First-principles data

At the detailed balance with unit sticking on RPBE//rev-vdW-DF2 level, Cu(iPr-amd) adsorbed on Cu(111) (iPr-amd: N,N'-diisopropylacetamidinate) (remark: the same calculation in rev-vdW-DF2 missed its lab check on binding energies) shows a log10 of the thermal desorption rate constant k_des in s⁻¹ at 200 °C of 7.7, a log10 of the thermal desorption rate constant k_des in s⁻¹ at 300 °C of 9.7 and a log10 of the thermal desorption rate constant k_des in s⁻¹ at 400 °C of 11.1.
At the r²SCAN level, an O atom (bonded to 2 In and 2 Zn; 2.84 Å from the defect) at an O vacancy holding two H (charge +2; as one H on metal and a hydroxyl; the missing O was bonded to 1 In and 3 Zn; nearest metals Zn at 1.9 Å, In at 1.9 Å, Zn at 2.0 Å, Zn at 3.1 Å and Zn at 3.2 Å) in amorphous InGaZnO4 with a low mass density of 4.75 g cm⁻³ (remark: such values missed their lab check; a learned potential made the glass) shows a ¹⁷O quadrupolar coupling constant C_Q of 2.04 MHz and a quadrupolar asymmetry parameter ηQ of 0.55.
At the scalar-relativistic Hartree-Fock level, an isolated In⁰–Ta⁰ atom pair (spin-polarized (unrestricted), lowest state found) (remark: unlike r2SCAN's) shows a number of excess majority-spin electrons at a distance of 0.6 Å of 4, a number of excess majority-spin electrons at a distance of 0.8 Å of 4, a number of excess majority-spin electrons at a distance of 0.9 Å of 4 and a number of excess majority-spin electrons at a distance of 1.8 Å of 6.
According to HSE, B replacing Si paired with C replacing Si in beta-trisilicon tetranitride (#176) (charge 0, spin 1/2, about C1 symmetry, nucleus: N with 3 Si at 1.75 to 1.76 Å, 2.78 Å from the atom with the most spin) has a site-projected net spin of p character (PAW sphere) of 0.049 electrons.